| formula | symmetry | system | method | remark | result |
|---|---|---|---|---|---|
| TlVO2(SO4)·3H2O | P21 | - | r2SCAN | signs depend on the cell's orientation | piezoelectric stress coefficient (e34) -0.02 C/m²; piezoelectric stress coefficient (e36) 0.13 C/m² |
| calcium hafnate | P4/mbm, no. 127 | - | r2SCAN | has imaginary modes; without LO-TO splitting | highest zone-center phonon frequency 787 cm⁻¹ |
| Mg2ZnS3 | Cc, no. 9 | - | r2SCAN | signs depend on the cell's orientation | piezoelectric strain coefficient (d31) 2.1 pC/N; piezoelectric strain coefficient (d32) 2.2 pC/N; piezoelectric strain coefficient (d33) -4.2 pC/N; piezoelectric strain coefficient (d35) -0.4 pC/N |
| langasite-type Ca3Al3NbSi2O14 | - | conduction electrons | r²SCAN+SOC | - | Seebeck coefficient at 900 K (doping 1e+18 per cm³) -802 μV/K; Seebeck coefficient at 900 K (doping 1e+19 per cm³) -604 μV/K; Seebeck coefficient at 900 K (doping 1e+20 per cm³) -405 μV/K; Seebeck coefficient at 900 K (doping 1e+21 per cm³) -204 μV/K |